HSE06 on r2SCAN+rVV10 geometries predicts that α-PbO2-type TiO2 with 2 La for Ti and 2 Cl for O in 8 formula units (lowest arrangement found, stress-free) (remark: the same calculation in r2SCAN+rVV10 missed its lab check; the rutile cell is probably only metastable; the rutile cell is partly reconstructed; the α-PbO2-type cell is partly reconstructed; these methods wrongly put other TiO2 phases below rutile; the α-PbO2-type cell's phonons weren't tested) has an energy relative to the rutile phase of -104.4 meV per formula unit.
RPBE gives nitrogen atom in an interstitial hole at the Σ5 (210)[001] symmetric tilt coincidence-site-lattice boundary in CsCl-structure NiAl (area per solute atom of 0.73 nm²) (remark: not checked against measurements) a Rice-Wang change in the work of separation per solute atom (negative if embrittling) (solute at its most stable site on either fracture surface) of -0.54 eV.
rev-vdW-DF2 predicts that one Zn atom filling a single Ti vacancy 1.0 Å beneath the Si-terminated (111) facet of TiSi2 (C54) (unit cell with a < b < c) (remark: this method missed its lab check on pure metals; the clean surface is partly reconstructed) has a substitution energy (Zn taken from solid Zn, Ti returned to solid Ti) of 2.14 eV and a segregation energy (from the like site 4.7 Å deep, negative if this site is favored) of -1.28 eV.
RPBE//rev-vdW-DF2 gives the dissociation of adsorbed CH3OH into adsorbed CH2OH and H on the Co/Si-terminated CoSi2(110) surface an activation barrier from the adsorbed reactant of 1.39 eV and an energy of the transition state relative to the gas-phase reactant of 1.21 eV.
r2SCAN on r2SCAN+rVV10 geometries predicts that intact adsorbed thiophene on bare Rh(111) (coverage 1.01 per nm²) (remark: at best metastable, as a reacted form is lower) has a work function with the adsorbate of 4.15 eV.
DD-PBE0 on HSE06 geometries gives a N–vacancy defect pair (N_C–V_Si) in 4H-silicon carbide (4H polytype, charge -2, spin 1/2, on the hexagonal site of C and the quasi-cubic site of Si, about C1 symmetry, nucleus: C with 3 Si at 1.83 to 1.84 Å, with the most spin) an isotropic ¹³C hyperfine coupling a of 108 MHz, an axial ¹³C hyperfine coupling b (A∥ = a + 2b) of 56.8 MHz and a net spin on the atom (in its Voronoi cell) of 0.651 electrons.
r2SCAN+rVV10 predicts that a bilayer of α-In2Se3 (fourfold side up) on α-In2Se3 (fourfold side down) with its upper layer shifted 1/6 of the cell's long diagonal from AbBcA AbCcA stacking (sites lettered from the bottom, anions in capitals, AbBcA BcAaB is at 1/3) (remark: not checked against measurements) has an energy relative to AbBcA BcAaB stacking of 59.12 meV per unit cell and an interlayer spacing between the facing atomic planes of 3.385 Å.
optB88-vdW//PBE0-D3(BJ) gives the gas-phase reaction WH2Cp2 → WHCp2 + H (remark: not checked against measurements) a reaction enthalpy at 298 K of 315.4 kJ/mol.
r2SCAN on HSE06 geometries gives a vacancy of Ge in rutile GeO2 (space group P42/mnm) (charge -3, spin 1/2, about C1 symmetry, nucleus: O with 2 Ge at 1.77 Å, 2.78 Å from the atom with the most spin) a quadrupole coupling eQVzz/h of ¹⁷O of -6.60 MHz and a net spin on the atom (in its Voronoi cell) of 0.034 electrons.
r2SCAN+rVV10//rev-vdW-DF2 gives CH3NHC(ads) → CH3NC(ads) + H(ads) on the Ru(0001) surface (remark: the same calculation in rev-vdW-DF2 missed its lab check) an activation barrier from the adsorbed reactant of 1.20 eV.
PW6B95-D3(BJ) on a saddle from the learned potential OrbMol-v2 gives the gas-phase oxidative addition RhCp + HCl → RhHCpCl (remark: not checked against measurements; DFT didn't confirm this saddle) a transition-state electronic energy relative to the separated reactants (triplet path, step 2 of 2) of -63.2 kJ/mol.
DFT (r2SCAN) predicts that diffusion of the Ni self-interstitial along the coincidence interface of Si-terminated NiSi2(111) with Ti-terminated TiN(111) (commensurate 7:12 interface supercell, rotated 10.9°, TiN strained -2.8%/-2.8%) (remark: this method missed its lab check; an idealized interface) has a segregation energy from the same defect in bulk NiSi2 (negative if bound) of -1.77 eV.
HSE06 on r2SCAN geometries gives amorphous In2O3 with one added Na atom (charge state +1, averaged over cells) (remark: not checked against measurements; a learned potential made the glass) a barrier to migrate 10 Å from its lowest site of 2.10 eV.
DFT-PBEsol gives the band of the rock of CH3 bonded to N (the 2nd highest in wavenumber of 4 such; one mode per cell) at the reacting site after the step O-H* + SiMe2(NMe2)2 → O-SiMe2(NMe2)* + HNMe2 on OH-terminated α-cristobalite SiO2(101) with 4.9 single Si-OH groups per nm² (cell covering 1.6 square nanometres) (remark: not checked against measurements; the product may have lower forms) an infrared intensity (per cell, field normal to the surface) of 0.5 km/mol.
DFT (r2SCAN) gives an In atom (bonded to 5 O; 2.72 Å from the defect) at an O vacancy holding one H (charge +1; as H on metal; the missing O was bonded to 2 In and 1 Ga; nearest metals Ga at 1.9 Å, In at 2.1 Å, In at 2.7 Å, In at 3.5 Å and In at 3.6 Å) in a-InGaZnO4 (remark: such values missed their lab check, which had only other elements; a learned potential made the glass) a quadrupole coupling C_Q of ¹¹⁵In of -277 MHz and a field-gradient asymmetry η of 0.77.
ωB97M-V/SMD//B3LYP-D4 predicts that the second transition state in the aqueous cleavage of the Al-O bond of Al(OH)2(H2O)-OSi(OH)3 (a cluster model of a silicate of Al) by NH2OH (by its O) (3 further explicit waters, etchant at 1 mol/L, a path on which the metal first binds the new group; at this point: 2 H transfers) has a Al-O Wiberg bond order (bond to the leaving group) of 0.37, an intrinsic atomic orbital charge on the central Al of 1.44 e and an intrinsic atomic orbital charge on the leaving O of -0.99 e.